- HfZr2NbS8 [C2/m]: r2SCAN+D3(BJ) electronic DOS in a window of about ±0.4 eV centered on the Fermi energy 0.319 states/eV per atom
- Hf2Zr2NbN5(010) [Imm2], 6.8 Å thin film: DFT-r2SCAN workfunction 2.16 eV
- Fe5Rh, (100) film, about 13 Å thick, with Os for the outermost Fe: DFT-HSE06 theoretical E_gap 0.00 eV
- NbMn4P2(001) [P42/mnm], 9.0 Å thin film: PET-OMat-S (machine-learned potential) specific surface energy 2.39 J/m2
- Ba5Mg4Ga(110) [P4/mmm], 8.8 Å thin film: r2SCAN+SOC (remark: doubtful: it includes the strain energy of another functional's geometry) specific surface energy 0.45 J/m2
- YAgS2 [P-421m]: BEEF-vdW directionally averaged hole effective mass (harmonic mean) 0.715 m_e, polycrystalline shear modulus in the Voigt-Reuss-Hill approximation 29.42 GPa, Young's modulus (Voigt–Reuss–Hill average) 76.29 GPa, elastic constant C11 97.07 GPa, elastic constant C12 51.11 GPa, elastic constant C13 43.85 GPa
- Zn3S2Te [P3m1]: DFT-HSE06 theoretical largest spacing between adjacent energy levels near the Fermi level 1.264 eV, theoretical ε(lowest unoccupied) − ε(highest occupied) 1.264 eV
- GeGaSbSe [P3m1], two-dimensional (2D) nanosheet, number of layers: 1: r2SCAN+D3(BJ) me* 0.18 m_e
- TiIrO4(110) [I41md], 6.9 Å thin film: DFT-PBEsol electronic DOS in a window of about ±0.2 eV centered on the Fermi energy 0.677 states/eV per atom
- FeCo4Al3 [P4/mmm]: DFT-PBEsol electronic DOS in a window of about ±0.2 eV centered on the Fermi energy 0.441 states/eV per atom, spin polarization near the Fermi level 22.87 %, polycrystalline shear modulus in the Voigt-Reuss-Hill approximation 108.4 GPa, Young's modulus (Voigt–Reuss–Hill average) 275.0 GPa, elastic constant C11 293.8 GPa, elastic constant C12 144.8 GPa
- TiGa6 [P63/mmc], scandium incorporated on the titanium sublattice (Sc_{Ti}), 1 of 6 replaced: DFT-r2SCAN a-axis lattice constant 5.554 Å, unit cell dimension c 8.980 Å, average nearest-neighbor distance at the 12-coordinate dopant site 2.796 Å, atomic volume change ΔΩ/Ω0 1.153 %
- ordered AlAs0.4Sb0.6(010) [Cm], 6.3 Å thin film: DFT-r2SCAN theoretical direct gap Eg,dir 0.664 eV
- YHfSb(100) [P4/nmm], 8.5 Å thin film: HSE12s workfunction 3.72 eV
- RbTl3La2In2O8 [C2/m]: DFT-HSE06 mean atomic volume 17.5 Å3/atom
- NbRu3Ge2(101) [P4/mmm], 5.7 Å thin film: DFT-r2SCAN specific surface energy 1.99 J/m2
- ScAg2Zn [P4mm], neutral silver-on-scandium antisite (Ag_{Sc}), 32-atom cell, μi = μi(pure element): DFT-r2SCAN ΔEf 0.76 eV
- Ca2RhF8(001) [C2/m], 4.2 Å thin film: r2SCAN+D3(BJ) specific surface energy 0.46 J/m2
- Pu(010) [Fddd], 9.7 Å thin film: DFT-r2SCAN specific surface energy 2.10 J/m2
- Sc4CNO2(100) [I4/mmm], 9.0 Å thin film: MS1 (remark: doubtful: it includes the strain energy of another functional's geometry) specific surface energy 1.11 J/m2
- ZnTiF6(11-20) [R-3], 13.3 Å thin film: DFT (LDA) electron affinity (EA) 6.84 eV
- AcMnOTe2 [C2/m], neutral Ar interstitial, 30-atom cell: DFT-r2SCAN (remark: not the ground state) displacement d_max of the most displaced host atom 0.811 Å
- Zr5Al4 [P63/mcm], tin incorporated on the aluminum sublattice (Sn_{Al}) (13-fold site), 1 of 16 replaced: DFT-HSE06 electronic DOS in a window of about ±0.4 eV centered on the Fermi energy 0.611 states/eV per atom
- CaPd6As4 [P-6m2], Zn substituting for As (9-fold site), 1 in 12: PET-OMAD-S (machine-learned potential) ΔE_sub -0.52 eV
- Zr4SeS3 [I4mm]: DFT-HSE06 (remark: doubtful: it includes the strain energy of another functional's geometry) enthalpy of formation -1.54 eV atom⁻¹